| Crystal | Space group | System | Functional | Remark | Result |
|---|---|---|---|---|---|
| BaCaAg2S2F2 | P4mm | - | DD-r2SCANH | - | computed band gap Eg 2.82 eV |
| VCr | Cmmm | - | r2SCAN | - | cell length a 2.899 angstrom; cell length b 4.197 angstrom; c-axis length 3.989 angstrom; density 7.042 g/cc; ⟨dNN⟩ 2.466 angstrom; shortest interatomic contact 2.466 angstrom |
| B2 CoFe | Pm-3m | Co-site Al, sublattice concentration 1/16 | PBEsol | - | cell length a 2.806 angstrom; average distance from the impurity site to the 8 nearest atoms 2.477 angstrom; change in cell volume per atom 0.426 % |
| PdAuAg | C2 | (100) surface, 6.9-Å-thick slab | HSE06 | - | computed band gap Eg 0.00 eV |
| Rb2PtAs2 | Cmcm | (100) surface, 6.6-Å-thick slab | PBEsol | - | surface energy σ 0.17 J m⁻² |
| HfTaMn2 | P4/mmm | (110) surface, 6.5 Å film | PBEsol+DMFT | - | maximum long-time d-shell magnetic moment in the paramagnetic phase 1.292 μB; max. instantaneous d moment 2.321 μB; quasiparticle mass renormalization 1.998 |
| Ta4Nb3VC8 | P2/m | neutral C interstitial, 32-atom cell | r2SCAN | - | greatest distance moved by any host atom 0.553 angstrom |
| ScHfIr2 | P4/mmm | (110) surface, 11.0-Å-thick slab | HISS | - | density of states within about 0.2 eV of the Fermi energy 0.562 states/eV per atom |
| Tl2ZrF6 | P-3m1 | (10-10) surface, 5.3 Å film | AM05 | - | surface energy σ 0.12 J m⁻² |
| orpiment (As2S3) | P21/c | Sb substituting for S (site 1 of 3), 1 in 24 | LDA | - | total magnetization of the cell 1 μB; maximum spin magnetic moment on a single atom 0.678 μB |
| ScAg2InO4 | P-3m1 | (10-10) surface, 8.4-Å-thick slab | HSE06 | - | surface energy σ 0.72 J m⁻² |
| La2Co3NiSi4 | C222 | - | PBEsol+DMFT | - | maximum long-time d-shell magnetic moment in the paramagnetic phase 0.476 μB; max. instantaneous d moment 1.449 μB |
| CdZn2O3 | Cc | (010) surface, 15.1 Å film | r2SCAN | - | ionisation energy 5.69 eV |
| Fe6AlGe | P-6m2 | Co substituting for Fe (site 1 of 2), 1 in 18 | r2SCAN | - | density of states within about 0.4 eV of the Fermi energy 0.570 states/eV per atom; degree of spin polarisation around EF -37.64 %; total magnetization of the cell 44.35 μB; maximum spin magnetic moment on a single atom 2.712 μB |
| SrAg2Te2 | P-3m1 | neutral Ag vacancy, 45-atom host supercell | PBEsol | - | computed largest eigenvalue gap in the neighborhood of the Fermi level 0.890 eV; computed energy gap between occupied and unoccupied states 0.000 eV |
| 1T-tantalum disulfide | P-3m1 | Ta-site Zr, 11.1% Zr substitution | HSE06+D3(BJ) | - | density of states within about 0.4 eV of the Fermi energy 0.323 states/eV per atom |
| NaTaOCl4 | C2/m | sheet, 2 layers | r2SCAN+rVV10 | doubtful: the cells may differ in a second way, such as a distortion that only some of them made, so their differences needn't come from the stated change | orientationally averaged effective hole mass (harmonic average) 2.319 m_0 |
| Ta4Ir | I4/m | - | r2SCAN | - | formation enthalpy -0.34 eV per atom |
| ordered GaTe0.5Se0.5 | P-6m2 | Te-site Cl, sublattice concentration 1/8 | r2SCAN+D3(BJ) | - | computed energy gap between occupied and unoccupied states 0.000 eV |
| chromium (Cr) | Im-3m | - | r2SCAN | - | density of states within about 0.4 eV of the Fermi energy 0.684 states/eV per atom |
| NbW3Se4Te4 | Pm | neutral Te vacancy (site 2 of 4), 24-atom cell, chemical potentials of the pure elements | r2SCAN+rVV10 | - | formation energy 2.90 eV |
| TiTa6Nb2 | P-3m1 | - | PBEsol | - | atomic volume 17.5 Å³/atom |
| Co2Pt3Ni | P-3m1 | - | r2SCAN+rVV10 | - | atomic volume 13.2 Å³/atom |
| In3PSb2 | P-3m1 | P-site Ge, sublattice concentration 1/4 | EV93 | - | density of states within about 0.4 eV of the Fermi energy 0.499 states/eV per atom |